A Si atom (in ClH7HfN3Si; bonded to 2 H, 2 N and Cl) of the adsorbed product of the step Hf-N-H* + SiH2Cl2 → Hf-N-SiH2Cl* + HCl (earlier: HfCl4 binds at N-H and loses Cl as HCl, then NH3 replaces the grafted group's Cl with NH2, releasing HCl (three times)) on β-Si<sub>3</sub>N<sub>4</sub>(0001) (6.0 NH<sub>2</sub>/nm², 6.0 NH/nm²) (adsorbate coverage of 0.67 per nm²) was studied in PBEsol ΔSCF on r²SCAN+rVV10 geometries (remark: not checked against measurements; the product may have lower forms), where its Si 2p3/2 binding energy shift with respect to Si bound to 2 H and 2 Cl atoms in gaseous SiH<sub>2</sub>Cl<sub>2</sub> equals -4.76 eV.
A Si atom (in H4NSi3; bonded to H and N, and to 2 Ru and 2 Al of the surface) of reacted trisilylamine (split into H4NSi3 (on Al and Ru) and 5 × H (on Ru)) on bare RuAl(110) (coverage 1.00 per nm²) was studied in r²SCAN ΔSCF on r²SCAN+rVV10 geometries (remark: not checked against measurements; other products may be lower), where its ΔE<sub>B</sub>(Si 2p3/2) relative to Si bound to 3 H and N in gaseous SiH<sub>3</sub>(NSi<sub>2</sub>H<sub>6</sub>), after adding the work function Φ of the adsorbate-free surface equals -2.98 eV, its initial-state part of the Si 2p3/2 shift (relative to Si bonded to 3 H and N in gaseous SiH3(NSi2H6), after adding the adsorbate-free surface's work function) equals 0.38 eV and its final-state (screening) part of the Si 2p3/2 shift (relative to Si bonded to 3 H and N in gaseous SiH3(NSi2H6), after adding the adsorbate-free surface's work function) equals -3.36 eV.